r²SCAN+rVV10 gives Ba(OH)2·H2O (space group Pmc2_1, no. 26) a volume of 10.4 Å³/atom.
DFT (PBE) predicts that SrLu2PtO6 (space group P2_1, no. 4) has a volume of 13.1 Å³/atom.